1. Ni3Ga2Zn [P-3m1, No. 164]: hybrid DFT (HSE06) ΔH_f -0.40 eV per atom
2. LuTeCl [P4/nmm]: DFT-PBEsol ΔH_f -1.66 eV per atom
3. SrCaAuSb [F-43m]: DFT (r2SCAN) ΔH_f -1.03 eV per atom
4. ZrNbW2N4 [Pmm2, No. 25]: DFT (LDA) (remark: doubtful: it includes the strain energy of another functional's geometry) ΔH_f -1.18 eV per atom
5. PtGeSi [P4/nmm]: DFT (r2SCAN) ΔH_f -0.36 eV per atom
6. GdYO2F2 [C2/m, No. 12]: DFT-PBEsol ΔH_f -3.90 eV per atom
7. Cs3SO4F [P-43m, No. 215]: MS2 ΔH_f -2.12 eV per atom
8. InTi2C [R3m, No. 160]: RPA@r²SCAN ΔH_f -0.70 eV per atom